crystal	symmetry	case	method	result
tetragonal RhPt	I4<sub>1</sub>/amd	(110) facet, 9.5 Å film	r2SCAN	E<sub>vac</sub> − E<sub>F</sub> 4.99 eV
tetragonal Ti<sub>2</sub>Ni<sub>2</sub>Sn	P4<sub>2</sub>/mnm	(100) facet, 10.1 Å film	PBEsol	E<sub>vac</sub> − E<sub>F</sub> 3.89 eV
L21 NbRu<sub>2</sub>Al	-	Bi<sub>Nb</sub>, 1 in 8	r2SCAN	near-Fermi-level density of states (DOS, window half-width ≈ 0.4 eV) 0.066 states/eV per atom
K2HfZrO6	Cm	-	r2SCAN	electron effective mass m* 1.19 m0